First-principles data

C1 Cr1 N2 Nb2 (Immm), (001) plane strained biaxially by +3.6%, remaining dimensions unchanged | GGA-PBEsol | density of states within about 0.2 eV of the Fermi level 0.563 states/eV per atom | spin polarisation near the Fermi level 22.53 % | largest spin moment on one atom 2.089 μB | energy relative to the unstrained cell 54.03 meV/atom | mean in-plane stress, positive in tension 21.98 GPa
Hf1 N1 Ti1 (Cmmm) | rVV10 | density of states within about 0.2 eV of the Fermi level 0.451 states/eV per atom
F1 H2 In1 (P4/mmm) | GGA-PBE | density of states within about 0.2 eV of the Fermi level 0.070 states/eV per atom
B2 Cu1 Na1 Te4 (I422), under 4 GPa | GGA-PBE | density of states within about 0.2 eV of the Fermi level 0.135 states/eV per atom
Pd2Ge (P63/mmc), at 3 GPa | revPBE | density of states within about 0.2 eV of the Fermi level 0.544 states/eV per atom
Ge1 Si3 Sn2 (Imm2), (001) plane strained biaxially by +2%, remaining dimensions unchanged | RPBE (remark: doubtful) | density of states within about 0.2 eV of the Fermi level 0.052 states/eV per atom
Ba1 Ga2 Zn2 (P4/nmm) | rSCAN | density of states within about 0.2 eV of the Fermi level 0.436 states/eV per atom
Si3CGe2 (P3m1), +3% biaxial strain in the (0001) plane | GGA-PBE | density of states within about 0.2 eV of the Fermi level 0.091 states/eV per atom
Cd2 Li1 Ru1 (Fm-3m), in the unit cell of LiRuIn2 | GGA-PBEsol (remark: doubtful) | density of states within about 0.2 eV of the Fermi level 0.596 states/eV per atom
Mo1 W1 (Cmmm), -1.6% [001] uniaxial strain | TPSS | density of states within about 0.2 eV of the Fermi level 0.528 states/eV per atom | mean Fermi velocity 7.674 10⁵ m/s
δ′-NbN (P63/mmc) | MS2 | density of states within about 0.2 eV of the Fermi level 0.191 states/eV per atom | mean Fermi velocity 4.317 10⁵ m/s
Zr2TaNbN4 (P-6m2), -0.75% biaxial strain in the (11-20) plane | LDA+SOC | density of states within about 0.2 eV of the Fermi level 0.396 states/eV per atom
bcc Ca | r²SCAN | density of states within about 0.2 eV of the Fermi level 1.467 states/eV per atom | mean Fermi velocity 4.166 10⁵ m/s | elastic constant C11 17.05 GPa | elastic constant C12 17.97 GPa | elastic constant C44 12.14 GPa
As1 Ga1 In1 Sb1 (C2/m), under 6 GPa | GGA-PBE | density of states within about 0.2 eV of the Fermi level 0.357 states/eV per atom
B1 Fe2 Sb1 (P2_1), (001) in-plane biaxial strain of +2.25% | GGA-PBE | density of states within about 0.2 eV of the Fermi level 0.645 states/eV per atom | spin polarisation near the Fermi level -38.48 % | largest spin moment on one atom 2.323 μB | energy relative to the unstrained cell 7.810 meV/atom | mean in-plane stress, positive in tension 3.989 GPa
Ni1 Si2 (Fm-3m) | r²SCAN | density of states within about 0.2 eV of the Fermi level 0.272 states/eV per atom | mean Fermi velocity 7.212 10⁵ m/s
Bi2 Fe1 Mn1 O6 (R3), (0001) in-plane biaxial strain of +1.5% | DFT-LDA | density of states within about 0.2 eV of the Fermi level 0.413 states/eV per atom | spin polarisation near the Fermi level -97.76 % | largest spin moment on one atom 3.494 μB
Se2 Te2 Ti1 W1 (P-6m2), (0001) plane strained biaxially by +1.5%, remaining dimensions unchanged | rev-vdW-DF2 (remark: doubtful: the average over energy may be far from the value at the Fermi level itself, and can even change the other way) | density of states within about 0.2 eV of the Fermi level 0.525 states/eV per atom
Hf1 N3 W2 (P-3m1), under 4 GPa | SCAN | density of states within about 0.2 eV of the Fermi level 0.385 states/eV per atom
Hf1 Nb3 (P2/m) | RPBE | density of states within about 0.2 eV of the Fermi level 1.403 states/eV per atom
Ga1 Ge2 Sb1 Te5 (P3m1), under 4 GPa | rev-vdW-DF2 | density of states within about 0.2 eV of the Fermi level 0.289 states/eV per atom
Fe1 Mn5 Sn2 (Amm2), (010) plane strained biaxially by +2.4%, remaining dimensions unchanged | DFT-LDA | density of states within about 0.2 eV of the Fermi level 1.314 states/eV per atom | spin polarisation near the Fermi level -8.87 % | largest spin moment on one atom 2.569 μB
Ag1 F3 In2 (P-3m1), in the unit cell of Li2AgF3 | GGA-PBEsol | density of states within about 0.2 eV of the Fermi level 0.111 states/eV per atom
R8 Ge (R-3) | GGA-PBE | density of states within about 0.2 eV of the Fermi level 0.120 states/eV per atom
Pb2SiC2 (R3m) | revPBE (remark: doubtful) | density of states within about 0.2 eV of the Fermi level 0.307 states/eV per atom
Nb2CN (P4/mmm), +4.5% shear strain between [001] and [110] | r²SCAN (remark: doubtful: the differences between the cells may be largely numerical noise or rounding) | density of states within about 0.2 eV of the Fermi level 0.434 states/eV per atom
C15 TiCo2 (Fd-3m) | GGA-PBE | density of states within about 0.2 eV of the Fermi level 1.316 states/eV per atom | largest spin moment on one atom 0.874 μB
Ge2 Si2 Ti3 Zr1 (Pmm2), under 12 GPa | GGA-PBE | density of states within about 0.2 eV of the Fermi level 0.544 states/eV per atom
MgAg2In (Fm-3m), on the lattice of MgAg2Cd | vdW-DF-C09 | density of states within about 0.2 eV of the Fermi level 0.196 states/eV per atom | mean Fermi velocity 14.68 10⁵ m/s
ScInAl2As4 (I4/mmm) | r²SCAN | density of states within about 0.2 eV of the Fermi level 0.334 states/eV per atom
Hf1 N1 (P6_3/mmc), in the unit cell of NbN | DFT-LDA | density of states within about 0.2 eV of the Fermi level 0.289 states/eV per atom | mean Fermi velocity 5.530 10⁵ m/s
Fe1 Nb1 O6 Pb2 (P4/mmm), strained +4.5% in shear between [001] and [100] | GGA-PBEsol | density of states within about 0.2 eV of the Fermi level 0.319 states/eV per atom | spin polarisation near the Fermi level -48.73 % | largest spin moment on one atom 2.923 μB | energy relative to the unstrained cell 6.228 meV/atom | shear stress 3.581 GPa [expt.: unstrained PbFe0.5Nb0.5O3 (alloy, rhombohedral perovskite, R3): ordered moment 2.55 μB (polycrystal, for Fe, 4.2 K, neutron diffraction)]